Calculated properties

Compound & Symmetry & System & Functional & Result \\
\hline
monoclinic hafnia & P2$_1$/c, No. 14 & defect pair of substitutional sulfur on the oxygen site and a vacancy on the oxygen sublattice (S$_\text{O}$–V$_\text{O}$), charge state +1, total spin 1/2, O sites with CN = 3 (avg. O–Hf 2.08 Å) and CN = 3 (avg. 2.08 Å), point group ≈ C1 & r2SCAN on HSE06 geometries & spin population summed over all Hf atoms 0.62 electrons; spin population summed over all O atoms 0.30 electrons; spin population summed over all S atoms 0.08 electrons \\
HZO (HfZrO$_4$) & Pc, No. 7 & substitutional platinum on the hafnium site (Pt$_\text{Hf}$), polar o-phase, (001) planes stacked Hf/Zr/Hf/Zr, q = -1, spin state S = 1/2, local symmetry ~C1 & PBEsol on HSE06 geometries & spin population summed over all Hf atoms 0.01 electrons; spin population summed over all O atoms 0.39 electrons; spin population summed over all Pt atoms 0.59 electrons; spin population summed over all Zr atoms 0.02 electrons \\